Task: estimate the TASK result for a sheet of VTe$_{2}$H (space group R3m, rhombohedral) (number of layers: 3).
Answer: electron affinity χ 3.80 eV

Task: estimate the HISS+SOC result for a sheet of GaSBr (space group Pmn21) (1 layer).
Answer: calculated direct gap E$_{g}$,dir 4.239 eV

Q: What does PBEsol+DMFT give for a (11$\bar{2}$0) slab of Ru-Co-Ni compound RuCoNi$_{2}$ (space group P$\bar{6}$m2, hexagonal) (3.8 Å thin film)?
A: The largest lasting magnetic moment of any d shell in the paramagnetic regime is 1.604 μ_B, the maximum short-time (τ = 0) d-shell moment is 1.869 μ_B and the mass enhancement factor is 4.296.

Q: What does r2SCAN+rVV10 give for B$_{Ga}$[0] in GaBNP (space group P3m1, trigonal) (36 atoms per supercell, pure elements as reference) (remark: doubtful: it includes the strain energy of another functional's geometry)?
A: The energy of formation is 1.10 eV.

Task: estimate the PET-OMat-S+D3(BJ) (machine-learned potential) result for a (100) slab of CsAlH$_{2}$ (cesium aluminum hydride) (space group Cmcm, orthorhombic) (8.9 Å thin film).
Answer: specific surface energy 0.39 J m-2

Q: What does HSEsol give for a (110) film of Ir$_{2}$CoGe$_{4}$ (iridium cobalt germanide) (thickness: approx. 10 Å, indexing: ordered cell, substitution: Si for outermost Ge)?
A: The work function Φ is 4.93 eV.

Task: estimate the GGA-PBEsol result for Sn5S6 (space group C2/m).
Answer: atomic volume 24.8 A^3/atom

Q: What does GGA-PBEsol give for V$_{N}$[0] (next to 3 Hf and 3 Ti) in Hf$_{6}$TiC$_{5}$N$_{2}$ (space group Cm, monoclinic) (42-atom supercell) (remark: doubtful: the average over energy may be far from the value at the Fermi level itself, and can even change the other way)?
A: The DOS near E$_{F}$ (about ±0.4 eV) is 0.176 states/eV per atom.

Q: What does GGA-PBEsol give for a neutral Cd vacancy in Mg3Cd2ZnTe6 (space group P-4m2) (48-atom cell) (remark: doubtful)?
A: The net spin magnetization integrated over the cell is 0.213 μ_B and the highest spin moment of any atom is 0.058 μ_B.

Q: What does GGA-PBEsol give for the (100) surface of AgCuAl2Se4 (space group I-42m) (5.6 Å film)?
A: The specific surface energy is 0.89 J m-2.

Task: estimate the GGA-PBEsol result for a (010) slab of La-Y-Ni-Cu compound LaYNiCu (space group Amm2, orthorhombic) (5.6 Å thin film).
Answer: work function Φ 3.39 eV

Task: estimate the LDA result for the Ir-Ni-Pd compound Ir$_{4}$Ni$_{4}$Pd (space group I4/mmm, tetragonal).
Answer: calculated band gap 0.00 eV

Task: estimate the HSE06 result for a (110) film of Hf-Ti-Nb-Sn compound HfTiNbSn (thickness ≈ 12 Å, In substituted for the outermost Sn).
Answer: calculated band gap 0.00 eV

Q: What does r2SCAN+SOC give for ordered CdS$_{0.5}$Se$_{0.5}$ (110) (space group I4$_{1}$/amd, tetragonal) (5.9 Å thin film)?
A: The DOS near E$_{F}$ (about ±0.2 eV) is 0.255 states/eV per atom.

Task: estimate the PET-OMAD-S (machine-learned potential) result for a neutral Si interstitial in Ge5Si4C (space group Cm) (30-atom cell, from the pure elements).
Answer: energy of formation -1.07 eV

Task: estimate the GGA-PBEsol result for the Sr-Ni compound Sr$_{3}$Ni (space group P6$_{3}$22, hexagonal).
Answer: formation energy from the elements 0.01 eV per atom